Computed values

Crystal	Symmetry	System	Functional	Elastic strain energy [meV per atom]	Mean biaxial stress (tension positive) [GPa]
tetragonal YBaSe2F	P4/mmm	under biaxial strain of -3% in the (001) plane	r²SCAN	25.19	-5.283